Computed values

Within r2SCAN with HSE06 band edges, Zn at the Al position in ordered Ga<sub>0.75</sub>Al<sub>0.25</sub>P (P-43m, cubic) (atomically ordered alloy, each species in equilibrium with its pure elemental phase) (remark: not checked against measurements) is found to have a formation energy with the Fermi level at midgap of 0.83 eV and a most stable charge state with the Fermi level at midgap of -1 e.
An N atom (in C11H24N3Zr; bonded to 2 C and Zr; N-C 1.44 to 1.45 Å, N-Zr 2.04 Å) of reacted ZrCp(NMe2)3 (turned into C11H24N3Zr (with H from the slab, on O)) on amorphous SiO2 with 4.1 OH per nm² (coverage 0.69 per nm²) was studied in PBEsol ΔSCF on r2SCAN+rVV10 geometries (remark: not checked against measurements; one small patch, and a learned potential made the glass; the surface is metastable, as it has a lower form; other products may be lower), where its shift in N 1s binding energy from N bonded to 2 C and Zr in gas-phase ZrCp(NMe2)3 (mean over 3 atoms) equals 0.17 eV.
Within r²SCAN, a Zn atom (bonded to 5 O; 3.84 Å from the defect) at an O vacancy with one H 2.3 Å away (charge -1; as H on metal; the missing O was bonded to 1 Ga and 3 Zn; the metals nearest to the vacant site are Ga at 1.5 Å, Zn at 1.7 Å, Zn at 1.7 Å, Zn at 2.6 Å and In at 3.4 Å) in amorphous mixed oxide of indium, gallium and zinc in the atomic proportions 1:3:6 (remark: such values missed their lab check; a learned potential made the glass; metals trap two of the electrons, and in HSE06 such forms are almost never as stable as charge +1) is found to have a QCC C_Q for Zn-67 of -6.9 MHz and an EFG asymmetry parameter η of 0.41.
Within HSE06-D3(BJ)//r2SCAN+rVV10, the reaction InCl3(g) → InCl2* + Cl* (dissociative adsorption; InCl2 goes to the Si rest atom and Cl to the Si adatom) at an adatom and the nearest rest atom (bare Si and bare Si) on 2×2 adatom structure of clean Si(111) (1.54 nm² surface cell) (remark: not checked against measurements) is found to have a ΔE<sub>rxn</sub> from the separated reactants to the product of -3.05 eV.
substitutional Ga on an As site near the Al<sub>2</sub>O<sub>3</sub>/GaAs(001) interface with As-terminated GaAs (9.4 Å into the GaAs from interface 2, the lower As-terminated (001) face of GaAs against Al2O3, at a site bonded to 4 Ga) was studied in HSE (remark: one site in one model; one charge is only metastable; not converged with the cell's size; this method missed its lab check), where its Franck–Condon (vertical) charge transition level, +2 → +1, above the GaAs valence band edge equals 0.01 eV, its E(q = +1, geometry of q = +2) − E(q = +1, relaxed geometry) equals 0.25 eV and its ΔQ (+2/+1) equals 3.2 amu^½ Å.
Within HSE06 + one-dimensional multiphonon theory, a H–vacancy defect pair (H<sub>i</sub>–V<sub>O</sub>) in m-hafnia (oxygen site having 3 hafnium neighbours, mean distance 2.08 Å, excess of spin-up over spin-down worth 0 μB at charge +1 and 1 μB at charge 0) (remark: one charge is never the lowest (negative U); from an extrapolated curve; other routes probably dominate; near or past the s-wave limit, so it only shows fast capture; such values missed their lab check badly, and real capture can be far faster) is found to have a σ<sub>n</sub> (direct multiphonon, 300 K, q = +1) of 9.3e-15 cm², a σ<sub>n</sub> (direct multiphonon, 150 K, q = +1) of 1.6e-14 cm², a direct multiphonon rate coefficient for electron capture at T = 300 K into the defect with initial charge q = +1 of 8.7e-08 cm³/s and a local Arrhenius activation energy of the electron-capture cross-section σ<sub>n</sub> at about 300 K, trap charge +1 before capture of -0.02 eV.
Within DD-PBE0 + transition-state theory with r2SCAN prefactors, interstitial H in amorphous In-Zn-O with an In/Zn atomic ratio of 1/2 (simulation cell of 156 atoms, sample ID 6) (remark: a learned potential made the glass; the activation energy is too high, to judge by measurements) is found to have a base-10 logarithm of the defect diffusivity in cm²/s at 100 °C in the +1 charge state of -16.4, a base-10 logarithm of the defect diffusivity in cm²/s at 200 °C in the +1 charge state of -13.1, a base-10 logarithm of the defect diffusivity in cm²/s at 300 °C in the +1 charge state of -10.9 and a base-10 logarithm of the defect diffusivity in cm²/s at 400 °C in the +1 charge state of -9.3.
A C atom (in C5H2F6O2; bonded to H and 2 C) of reacted hexafluoroacetylacetone (enol) (inserted into a surface Ge-Si bond) on (OH + H)/Si<sub>0.5</sub>Ge<sub>0.5</sub>(100) (Si–OH and Ge–H on each dimer, alternate sides of the row) (adsorption density 0.82 nm⁻²) was studied in r2SCAN ΔSCF on r2SCAN+rVV10 geometries (remark: its lab check passed, but had no case like this; one random arrangement of the alloy; other products may be lower), where its C 1s binding energy (referenced to the vacuum level of the adsorbate-free surface, calibrated to one measured line) equals 288.99 eV.
Zr at the La position in hexagonal lanthana (P-3m1, trigonal) (charge 0, spin 1/2, about Cs symmetry, nucleus: O with 1 Zr at 2.17 Å and 3 La at 2.47 to 2.59 Å, 2.17 Å from the atom with the most spin) was studied in r2SCAN on HSE06 geometries (remark: this charge is never the stable one), where its ¹⁷O nuclear quadrupole coupling e²Qq/h equals -0.65 MHz and its spin density integrated over the atom's Voronoi cell equals 0.018 electrons.
Within LAK on r2SCAN geometries, an O atom (bonded to 3 Ga; 2.86 Å from the defect) (the higher in coupling of 2 such) at interstitial H (charge +1; as a hydroxyl; nearest metals Ga at 2.3 Å, Ga at 2.4 Å, Ga at 2.4 Å, Ga at 2.5 Å and Ga at 2.9 Å) in amorphous Ga<sub>2</sub>O<sub>3</sub> (a-Ga<sub>2</sub>O<sub>3</sub>) (remark: such values missed their lab check; a learned potential made the glass) is found to have a C_Q(¹⁷O) of 4.89 MHz.
interstitial H in a TiN(001)/m-HfO<sub>2</sub>(010)/TiN(001) stack with an excess of 3.7 O per nm² (in m-HfO<sub>2</sub>, 5.6 Å from the electrode surface plane at interface 1, areal density 9.4×10¹³ cm⁻²) was studied in LAK (remark: one site in one model; the charge is unsure), where its q at E<sub>F</sub> of the electrode equals 1 e.
the reaction Hf(HN(CH3)2)(N(CH3)2)2(NH2)(Cp)* → Hf(N(CH3)2)2(NH2)(Cp)* + HN(CH3)2* on Hf/N-terminated HfN(100) was studied in harmonic transition-state theory on r2SCAN+rVV10//rev-vdW-DF2 (remark: the same calculation in rev-vdW-DF2 missed its lab check on barriers; only an estimate, as no saddle converged), where its log10 of the forward rate coefficient in s⁻¹ at 200 °C equals 10.8, its log10 of the forward rate coefficient in s⁻¹ at 300 °C equals 11.4, its log10 of the forward rate coefficient in s⁻¹ at 400 °C equals 11.8 and its log10 of the backward rate constant in site⁻¹ s⁻¹ at 300 °C and unit coverages equals 3.0.
V_O near the m-HfO<sub>2</sub>(001)/a-SiO<sub>2</sub> interface (0.6 Å into the amorphous SiO2 from interface 1, total charge +2, reaction: H in the O vacancy + H on a nearby anion → the vacancy + H2) was studied in r2SCAN + harmonic transition-state theory (remark: one path at one site in one model; only H's modes are counted, with one too many at the saddle; no tunnelling; not checked against measurements), where its ratio of forward rate constants for H and D, k<sub>f</sub>(H)/k<sub>f</sub>(D), at 125 °C equals 1.2, its ratio of forward rate constants for H and D, k<sub>f</sub>(H)/k<sub>f</sub>(D), at 400 °C equals 1.1, its factor by which the reverse reaction is faster with hydrogen than with deuterium at 125 °C equals 0.6 and its factor by which the reverse reaction is faster with hydrogen than with deuterium at 400 °C equals 0.9.
Within DD-PBE0 on HSE06 geometries, a Mn–F defect pair (Mn<sub>Ga</sub>–F<sub>N</sub>) in wurtzite gallium nitride (charge +2, spin 2, about Cs symmetry, nucleus: Ga with 4 N at 1.93 to 1.97 Å, 3.02 Å from the atom with the most spin, mean of 2 alike) (remark: the isotropic part lacks core polarization) is found to have an A<sub>iso</sub>(⁶⁹Ga) of 13.0 MHz and an axial hyperfine coupling constant b of ⁶⁹Ga (with A∥ = a + 2b) of 1.19 MHz.
Within collision-limit rate theory on CCSD(T)//ωB97X-D3(BJ), the protonolysis reaction ScBr<sub>3</sub>(g) + CH<sub>3</sub>SH(g) → Sc(CH<sub>3</sub>S)Br<sub>2</sub>(g) + HBr(g) (remark: the same calculation in ωB97M-V missed its lab check on rates; no saddle was found, and the real rate may be far lower) is found to have a log10 k<sub>∞</sub> at 100 °C (upper limit, k<sub>∞</sub> in cm³ molecule⁻¹ s⁻¹) of -19.8, a log10 k<sub>∞</sub> at 200 °C (upper limit, k<sub>∞</sub> in cm³ molecule⁻¹ s⁻¹) of -17.7, a log10 k<sub>∞</sub> at 300 °C (upper limit, k<sub>∞</sub> in cm³ molecule⁻¹ s⁻¹) of -16.3 and a log10 k<sub>∞</sub> at 400 °C (upper limit, k<sub>∞</sub> in cm³ molecule⁻¹ s⁻¹) of -15.3.
Vacancy-assisted Ta migration in niobium trialuminide (I4/mmm, tetragonal) (Al-substitutional, in a pair with V_Al, rich limits at Δμ<sub>i</sub> = 0 or zero vacancy formation energy, whichever is reached first, without other compounds) was studied in RPBE on r2SCAN geometries (remark: the same calculation in r2SCAN missed its lab check; an upper bound; diffusion in real samples may be far faster), where its activation energy for diffusion including vacancy formation in the niobium-rich limit equals 2.33 eV and its activation energy for diffusion including vacancy formation in the aluminum-rich limit equals 2.89 eV.